MgV₂P₂O₈ in C2/c, monoclinic | HSE06 | max abs(m) in V atomic spheres: 2.22 Bohr magnetons
Al₄BaSe₇ in Pc, monoclinic | r2SCAN+rVV10 | Pugh ratio (K/G): 1.99 | longitudinal wave speed cL: 3.74 km s⁻¹ | transverse elastic wave velocity vt: 2.05 km s⁻¹ | mean acoustic wave velocity: 2.28 km s⁻¹ | Debye temperature TD: 229 K | minimum lattice thermal conductivity: 0.49 W/m-K